At the DD-RSH-CAM level, Sn(Pb) in orthorhombic PbZrO3 (4g Wyckoff position, first coordination shell of 4 oxygen atoms at an average distance of 2.50 Å) (remark: a charge may not be stable; the carriers may be the host's own) shows a lowest stable charge of -2 e. According to r2SCAN+rVV10, a slab model of the tetragonal Hf0.5Zr0.5O2 (001) surface (P42/nmc, free-standing, 6 cation layers) (indices defined for lattice constants 3.6, 3.6, 5.2 Å, hafnium and zirconium occupying alternate planes, double-sided adsorption with 1 H2O per side in a 26 Å² cell) (remark: not checked against measurements; the film left that phase as it relaxed, and what it became depends on the search) has an excess energy per surface area (mean of both faces, relative to the crystal and free H2O at 0 K) of 0.345 J/m² and an energy relative to the bulk monoclinic (P21/c) phase and free H2O at 0 K of 186.5 meV per cation. At the LAK on r2SCAN+rVV10 geometries level, hexagonal MoTe2 (2H, P63/mmc) with 12.5% Ta occupancy of the Mo site (1.6×10²¹ Ta atoms/cm³) (ordered uncharged dopants in a bulk layered crystal, r2SCAN+rVV10-optimized lattice of the undoped material, spin-orbit effects ignored) (remark: not checked against measurements) shows a shift of the valence band edge on doping (aligned at the host's cores) of 0.141 eV, a spectral weight kept by the valence band edge of 92 %, a share of the valence band edge on Ta of 7.5 %, a spin splitting of the valence band edge (minority minus majority) of 0.049 eV, a shift of the conduction band edge on doping (aligned at the host's cores) of 0.089 eV and a spectral weight kept by the conduction band edge of 92 %. According to DFT-r2SCAN, O at the coincidence interface of Mo(110) with Si-terminated 3C-SiC(111) (most stable interstitial site, one solute atom per 0.84 nm², matched at 6:5 surface cells, rotated by 19.5°, SiC strained by 2.3% and 0.2%) (remark: not checked against measurements; an idealized interface, with no sites tried inside the SiC) has a segregation energy from an interstitial site in bulk Mo (negative if bound) of -2.41 eV. According to transition-state theory on r2SCAN+rVV10, bis(ethylcyclopentadienyl)ruthenium adsorbed on a full inhibitor layer of acetic acid (bound by AcOH + OH* → C2H3O2* + H2O; 5.6 per nm²), less one molecule per cell, on OH-covered Cu2O(100) (5.6 bridging OH per nm²), a model for native Cu oxide (1.43 nm² supercell) (remark: not checked against measurements; with estimated vibrations) has a Arrhenius activation energy of molecular desorption (250 °C) of 0.63 eV, a log10 of the prefactor of molecular desorption in s⁻¹ (250 °C) of 18.2, a log10 of the rate constant of molecular desorption in s⁻¹ (150 °C) of 10.7 and a log10 of the rate constant of molecular desorption in s⁻¹ (250 °C) of 12.2. At the scalar-relativistic CCSD(T) level, a neutral Ne atom interacting with a neutral S atom in vacuum (lowest-energy state found, separate α and β spatial orbitals) (remark: unlike r2SCAN's) shows a net number of unpaired spins (0.15 Å apart) of 0.00, a net number of unpaired spins (0.2 Å apart) of 0.00, a net number of unpaired spins (0.25 Å apart) of 0.00, a net number of unpaired spins (0.3 Å apart) of 0.00, a net number of unpaired spins (0.35 Å apart) of 0.00 and a net number of unpaired spins (1.8 Å apart) of 0.00. According to harmonic transition-state theory on rev-vdW-DF2, the reaction CN* → C* + N* on Al-terminated γ-TiAl(110) (remark: this method missed its lab check on barriers) has a log10 of the forward rate constant in s⁻¹ (200 °C) of 4.4, a log10 of the forward rate constant in s⁻¹ (300 °C) of 5.9, a log10 of the forward rate constant in s⁻¹ (400 °C) of 6.9 and a log10 of the backward rate constant in s⁻¹ (300 °C, per site at unit coverages) of -5.6. According to ωB97M-V//ωB97X-D3(BJ), the gas-phase dissociative ionization e⁻ + Mo(cod)(CO)3 → Mo(CO)3 + cod⁺ + 2 e⁻ (cod: 1,5-cyclooctadiene) (remark: not checked against measurements) has a thermochemical threshold energy at 0 K of 10.84 eV. According to r2SCAN+rVV10, the ligand transfer O* + CF4 → O-CF3* + F*, which hands F to a top Mo atom (originally bonded to 6 O) on bare α-MoO3(010) (1.29 nm² cell) (remark: not checked against measurements; the slab may be too thin) has an adsorption energy before reaction (negative if bound) of -0.23 eV and a reaction energy (from the separated reactants to the product) of 0.31 eV. According to LAK on r2SCAN geometries, a Zn atom (bonded to 4 O; 3.59 Å from the defect) at an O vacancy (charge 0; the missing O was bonded to 1 In and 3 Zn; nearest metals In at 1.6 Å, Zn at 1.8 Å, Zn at 2.3 Å, Zn at 2.4 Å and Ga at 3.6 Å) in amorphous indium gallium zinc oxide with an atomic ratio of In:Ga:Zn = 1:1:2 (remark: such values missed their lab check; a learned potential made the glass) has a quadrupole coupling C_Q of ⁶⁷Zn of -16.5 MHz. At the rev-vdW-DF2 on r2SCAN+rVV10 geometries level, the reaction P=O + HF → P(F)-OH of one molecule with one P=O bond in borophosphosilicate glass (Si28B6P4O75, B:P:Si = 3:2:14) (at a representative 1.45 Å P=O bond, attack at the P of the PO₄ unit with bonds of 1.45, 1.54, 1.57 and 1.60 Å, double-bond O linked to 1 P) (remark: the same calculation in r2SCAN+rVV10 missed its lab check on reaction energies; the glass is a bond-switching model) shows a reaction energy (from the free gas and the empty glass, negative if favourable) of -0.06 eV. According to DFT-r2SCAN, an additional rhodium atom in the amorphous Ta39Al14N47 matrix (inserted into the largest voids, then relaxed, average over sites) (remark: a learned potential made the glass) has a Bader charge of Rh (at the easiest hop's saddle) of -0.99 e, a Bader volume of Rh (at the easiest hop's saddle) of 20.3 Å³, a magnetic moment of Rh (at the easiest hop's saddle) of 0.0 μB and a distance from Rh to its nearest atom (at the easiest hop's saddle) of 2.27 Å. According to r2SCAN+rVV10, the reaction O-[C4H12NSi]* + Ti(NMe2)4 → O-Ti(NMe2)3* + [C4H12NSi]NMe2* (Ti(NMe2)4 = tetrakis(dimethylamido)titanium) at a full inhibitor layer of bis(dimethylamino)dimethylsilane (bound by SiMe2(NMe2)2 + H* → SiC4H12N* + C2H7N; 2.0 per nm²), less one molecule per cell, on OH-terminated amorphous TiO2 (4.1 OH nm⁻²) (1.46 nm² supercell) (remark: not checked against measurements; one patch of a glass that a learned potential made) has a reaction energy (from the separated reactants to the adsorbed products) of -1.07 eV. At the ωB97X-D3(BJ) level, the formation of RhH(OH)Cl(PF3)2 from RhCl(PF3)2 and H2O by gas-phase oxidative addition shows a Hirshfeld charge on the Rh in the first reactant of 0.13 e, a O-H distance (reacting bond in the second reactant) of 0.96 Å, a O-H Mayer bond order (reacting bond in the second reactant) of 1.00 and a Hirshfeld charge on the O in the second reactant of -0.33 e. According to DFT-r2SCAN, the Σ7 (321)[-111] symmetric tilt grain boundary in fcc Au (remark: not checked against measurements) has a work of separation of 1.75 J/m². At the PBE0-D3(BJ)//ωB97X-D3(BJ) level, the reaction BHF(g) + e⁻ → BH(g) + F⁻(g) (remark: not checked against measurements) shows a thermochemical threshold energy at 0 K of 3.34 eV.